Calculations on SnNS in P21/c with r2SCAN+rVV10 yield a C11 of 15.8 GPa, a C12 of 1.2 GPa, a C13 of 5.4 GPa, a C22 of 48.0 GPa, a C23 of 23.2 GPa and a C33 of 50.8 GPa.

With r2SCAN, we obtain for MgZr4N5 in I4/m, no. 87 a C16 of 14.7 GPa.

With r2SCAN+rVV10, we obtain for La8PtSe4S3 in R-3m a C11 of 125 GPa, a C12 of 44.5 GPa, a C13 of 59.5 GPa, a C33 of 112 GPa, a C44 of 54.8 GPa and a C14 of -20.7 GPa.

Calculations on W6MoCr in P4/mmm, no. 123 with r2SCAN yield a C11 of 496 GPa, a C12 of 226 GPa, a C13 of 191 GPa, a C33 of 534 GPa, a C44 of 134 GPa and a C66 of 172 GPa.